We ran r²SCAN+rVV10 on Ag2IrNbS4 (R3m) and found that its electron effective mass m* is 0.39 m0.
We ran DFT (PBE) on calcium aluminum nitride (Ca3AlN) (P6_3/mmc, no. 194) and found that its atomic volume is 25.3 A^3/atom.